gas-phase reaction YPh3 → YPh2 + Ph / a collision-limit estimate on PBE0-D3(BJ) (remark: not checked against measurements) / upper limit of log10 k∞ (k∞ in s⁻¹) at 200 °C -16.2 / upper limit of log10 k∞ (k∞ in s⁻¹) at 300 °C -10.0 / upper limit of log10 k∞ (k∞ in s⁻¹) at 400 °C -5.6
CH2CHCHCH* dissociation to CH2CHCCH* + H* at the (10-15) surface of ruthenium / r²SCAN+rVV10//rev-vdW-DF2 (remark: not checked against measurements) / reaction energy with each species adsorbed separately -0.45 eV
single gas-phase pair of neutral O and Ge atoms, lowest-energy state found, zero impact parameter, as a function of c.m. collision energy / scalar-relativistic CCSD(T) (remark: not checked against measurements) / classical turning point at 1000 eV 0.3984 Å / classical turning point at 3000 eV 0.2549 Å
near-interface regular oxygen atom, a-Al2O3 on a-InGaZnO4, 1.5 Å into the amorphous InGaZnO4 from interface 1, total charge +1, reaction: O-H → H on another O, sought towards the channel's middle / r²SCAN (remark: one path at one site in one model; not checked against measurements) / E_a (forward) 0.73 eV / reverse energy barrier 0.32 eV / reaction energy 0.41 eV
4H-SiC in P63mc, Mn on Si's site, on the hexagonal site of Si, net spin 4 μB at charge -1 and 5 μB at charge -2 / r²SCAN (remark: such values missed their lab check) / relaxation energy in charge state -1, from the equilibrium geometry of charge state -2 0.31 eV / dimensionless Huang–Rhys coupling constant S for the defect relaxing in charge state -1 from its charge -2 geometry 4.3 / accepting-mode phonon energy ħΩ for charge state -1, along the -1/-2 configuration coordinate 62 meV / relaxation energy in charge state -2, from the equilibrium geometry of charge state -1 0.33 eV / dimensionless Huang–Rhys coupling constant S for the defect relaxing in charge state -2 from its charge -1 geometry 4.5 / accepting-mode phonon energy ħΩ for charge state -2, along the -1/-2 configuration coordinate 65 meV
wurtzite ZnO, Ni_Zn defect, q = +1, 3 unpaired spins / r²SCAN / Ni-O bond length (4 nearest O atoms) 1.88 Å / spring constant along the Ni–O axis for each of the 4 nearest O atoms 8.7 eV/Å²
Mo-on-Mo(111) thermal ALD with NH3 dosed after Mo((CH3)3CN)2(N(CH3)2)2, doses: 10 Pa for 2 s then 100 Pa for 10 s, with 5 s purges / a mean-field microkinetic model on r²SCAN+rVV10//rev-vdW-DF2 (worse than guessing on published processes) (remark: this model missed its lab check; the model has no sink for the precursor's carbon, so any that stays limits growth; saturation is unsure, as dense layers rebuild the surface; no growth of Mo, with solid C favoured; that may be false, as this functional puts deposition too far uphill) / net Mo deposition per ALD cycle at 100 °C 0.00 atoms/nm² / net Mo deposition per ALD cycle at 200 °C 0.00 atoms/nm² / net Mo deposition per ALD cycle at 300 °C 0.00 atoms/nm²
amorphous indium zinc oxide with an atomic In:Zn ratio of 1:3, O atom (bonded to 1 In and 3 Zn at 2.04 to 2.12 Å), quenched sample no. 3, free of defects / r²SCAN (remark: such values missed their lab check; a learned potential made the glass) / ¹⁷O QCC (C_Q) -2.32 MHz / η_Q 0.32
the gas-phase reaction MoO2Et2 → MoO2Et + Et / a collision-limit estimate on PBE0-D3(BJ) (remark: not checked against measurements) / upper limit of log10 k∞ (k∞ in s⁻¹) at 200 °C -8.7 / upper limit of log10 k∞ (k∞ in s⁻¹) at 300 °C -3.8 / upper limit of log10 k∞ (k∞ in s⁻¹) at 400 °C -0.3
free-standing wurtzite (P6_3mc) AlN(10-10) slab with 8 cation layers, zero adsorbate coverage / one-shot HSE06 on r²SCAN+rVV10 orbitals and geometries (remark: not checked against measurements) / surface energy (mean of both faces) 2.37 J m⁻² / total energy with respect to the bulk wurtzite structure (space group P63mc) 284.4 meV per cation
As on Ga's site with added H near the interface of Al2O3 on As-terminated In0.5Ga0.5As(001), 8.3 Å deep in In0.5Ga0.5As, interface 1, top As-terminated In0.5Ga0.5As(001)/Al2O3 interface / r²SCAN (remark: one site in one model; the passivant doesn't stay bonded at the defect; not checked against measurements) / binding energy (positive if bound) relative to interstitial H 9.1 Å into the In0.5Ga0.5As (Fermi level at the VBM of In0.5Ga0.5As) 0.59 eV / binding energy (positive if bound) relative to interstitial H 9.1 Å into the In0.5Ga0.5As (Fermi level at mid-gap of In0.5Ga0.5As) 0.69 eV / binding energy (positive if bound) relative to interstitial H 9.1 Å into the In0.5Ga0.5As (Fermi level at the CBM of In0.5Ga0.5As) 0.78 eV
perovskite BaTiO3 with 1 substitutional Ba_Ti and 1 V_O in 8 formula units, minimum-energy configuration among those examined, no residual stress, sp. gr. Cm / r²SCAN+rVV10 (remark: not checked against measurements) / avg. bond distance for Ba 2.818 Å / smallest nearest-neighbor distance around Ba 2.533 Å / effective number of nearest neighbors around Ba 9.3 / largest deviation of Ba from its ideal lattice site 0.53 Å / avg. bond distance for Ti 1.879 Å / smallest nearest-neighbor distance around Ti 1.709 Å
a free-standing (-111) film of 6 cation layers cut from monoclinic (P21/c) ZrO2, bare, doped with 1 Ge for Zr per 44 Å² cell, dopants in the second cation layer / r²SCAN+rVV10 (remark: not checked against measurements) / solution energy E_sol of Ge from rutile-type GeO2, with release of monoclinic ZrO2 1.111 eV per Ge / change in E_vac(dopant side) − E_vac(far side) due to doping -0.08 eV
chlorinated m-HfO2(-111) with 9.2 Cl/nm², top Hf atom (originally bonded to 4 O and 3 Cl) carrying 2 hfac (the surface has 2 Cl fewer), 1.31 nm^2 surface supercell / r²SCAN+rVV10 (remark: includes the strain of a crowded layer) / Hf Bader charge 2.71 e / total ligand charge from Bader analysis -1.41 e / Δz of the Hf atom (positive outward) 2.63 Å / shortest surface bond of the Hf atom 2.04 Å / number of surface atoms still bonded to the Hf atom 3
the gas-phase ion-pair formation e⁻ + GeH3(NHMe) → GeH3⁻ + NHMe⁺ (rearranged) + e⁻ / ωB97M-V//ωB97X-D3(BJ) (remark: not checked against measurements) / thermochemical reaction threshold ΔE(0 K) 7.54 eV
hydrogenated a-C containing 36 atom % H (C96H54 supercell), one HF molecule, at one cell's bottleneck, in a ring of 26 C atoms, centred 1.44 Å from the nearest atom of the undisturbed glass, closest contact H to C 1.64 Å, at the transition state / r²SCAN+rVV10 (remark: the glass is a bond-switching model) / QTAIM charge of the molecule -0.11 e / separation of the bonded atoms in the molecule 0.969 Å / maximum displacement d_max of any glass atom 0.65 Å / glass strain energy 0.33 eV